C6H7NO3S (Pca21) was studied in r2SCAN+rVV10, where its energy above the ground-state hull equals 183 meV per atom, its cohesive energy of the solid equals 4.79 eV/atom and its calculated density equals 1.56 g/cm^3.